Simulation summary

r2SCAN+U run on monoclinic Na₃Fe₂(PO₄)₃ (C2/c, #15) finished: total magnetic moment per atom = 0.00 μ_B/atom
r²SCAN run on SrCuPdF₆ (P312, #149) finished: total magnetic moment per atom = 0.00 μ_B/atom
r2SCAN+rVV10 run on Cs₃La₂PaSe₆ (C2/m, #12) finished: total magnetic moment per atom = 0.00 μ_B/atom
r2SCAN+U+rVV10 run on K₂MnBr₂Cl₂ (Immm, #71) finished: total magnetic moment per atom = 0.00 μ_B/atom
r2SCAN+rVV10 run on PbHgNpBr₆ (P-31c, #163) finished: total magnetic moment per atom = 0.00 μ_B/atom
r2SCAN+U run on LiBaNiF₆ (Cc, #9) finished: total magnetic moment per atom = 0.11 μ_B/atom
r²SCAN run on LaRhTiO₆ (C2, #5) finished: total magnetic moment per atom = 0.22 μ_B/atom
r²SCAN run on Tl₂AuF₈ (C2/m, #12) finished: total magnetic moment per atom = 0.00 μ_B/atom
r²SCAN run on Ca₂PuHfN₄ (P2/m, #10) finished: total magnetic moment per atom = 0.50 μ_B/atom
r2SCAN+U run on K3CoO3 (P63/m) finished: total magnetic moment per atom = 0.57 μ_B/atom
r2SCAN+U run on β-MnTe₂O₅ finished: total magnetic moment per atom = 0.00 μ_B/atom
r²SCAN run on YCo3Ga2 (P6/mmm) finished: total magnetic moment per atom = 0.00 μ_B/atom
r2SCAN+U run on Sr₃Mn₂TaO₉ (P-3m1, #164) finished: total magnetic moment per atom = 0.00 μ_B/atom
r²SCAN run on K₂SrCu₃F₁₂ (R-3m, #166) finished: total magnetic moment per atom = 0.00 μ_B/atom
r2SCAN+U run on LiCr(PO4)F (P-1) finished: total magnetic moment per atom = 0.38 μ_B/atom
r2SCAN+U+rVV10 run on Cr₃TeI₇ (P3m1, #156) finished: total magnetic moment per atom = 0.82 μ_B/atom
r2SCAN+U run on CsAg₂PuBr₆ (P-1, #2) finished: total magnetic moment per atom = 0.50 μ_B/atom
r²SCAN run on Y4AuN3 (P63/mmc) finished: total magnetic moment per atom = 0.14 μ_B/atom
r2SCAN+U run on Mn5V2O8(OH)4 (C2/m) finished: total magnetic moment per atom = 0.00 μ_B/atom
r²SCAN run on Zr₂NbGa (P4/mmm, #123) finished: total magnetic moment per atom = 0.00 μ_B/atom
r²SCAN run on V₂GaAl₂ (C2/c, #15) finished: total magnetic moment per atom = 0.00 μ_B/atom
r²SCAN run on Ti₅FeCo₆ (Immm, #71) finished: total magnetic moment per atom = 0.76 μ_B/atom
r²SCAN run on Ba₂MgRh₄Sb₃ (P-4m2, #115) finished: total magnetic moment per atom = 0.08 μ_B/atom
r²SCAN run on Ba₈In₂Sn (C2/m, #12) finished: total magnetic moment per atom = 0.18 μ_B/atom